DFT results

Q: What does r²SCAN+rVV10 give for La6PtAs2Se3 in C2/m?
A: The saturation magnetic polarisation Js is 0.025 T and the electron spin polarisation at εF is 0.0 %.

Task: estimate the r²SCAN result for GePdYb in Imm2.
Answer: saturation magnetic polarisation Js 0.004 T and electron spin polarisation at εF -7 %

Task: estimate the r²SCAN result for BaMgAgAl2 in Imm2.
Answer: saturation magnetic polarisation Js 0.028 T and electron spin polarisation at εF -4 %

Q: What does r²SCAN+rVV10 give for Po3ScU in Cmcm?
A: The saturation magnetic polarisation Js is 0.21 T and the electron spin polarisation at εF is 73 %.